Simulation summary

AgI (No. 216), ε_biax = +3% in the (001) plane, all other strains zero by DFT-PBE => lowest optical-branch frequency at the BZ center (negative for an imaginary mode) 72.74 cm-1, orientationally averaged electronic relative permittivity εr,∞ 4.937, direction-averaged n(0) 2.222; vs lab value: unstrained AgI (sphalerite, F-43m): refractive index 2.22 (at 589 nm); unstrained AgI (zincblende, F-43m): electronic permittivity 4.9
Cd3SSe2 (No. 164) by DFT-PBE => lowest optical-branch frequency at the BZ center (negative for an imaginary mode) -29.06 cm-1